At the r2SCAN+rVV10 level, the ZnNdI (0001) surface (No. 164) shows an electron work function of 4.42 eV.
According to r2SCAN, the Nb10Ge6C (10-10) surface (No. 162) has an electron work function of 4.63 eV.